First-principles data

We ran DFT-r2SCAN on L12 TiPd3 and found that its electrical resistivity at 300 K is 12.8 μΩ·cm.